Calculations on a Si3≡Si• dangling bond near the SiO2/Si(001) interface, model 3 (at a depth of 0.9 Å in the Si from interface 2) with HISS (remark: one site in one model; shallow levels aren't counted) yield an equilibrium trap charge state with EF at Ev of Si of 0.00 e and a thermodynamically stable charge state for EF at the Si CBM of -1 e.